Calculated properties

Q: What does DFT-r2SCAN give for MnNi₅ [P4/mmm, tetragonal]?
A: The bulk resistivity times mean free path along the axis where the product is largest is 35.0 ×10⁻¹⁶ Ω m² and the spin polarization P of the electric current is 5 %.

Task: estimate the DFT-r2SCAN result for Ce₂InGe₂ [P4/mbm, tetragonal].
Answer: bulk resistivity times mean free path along the axis where the product is largest 63.3 ×10⁻¹⁶ Ω m²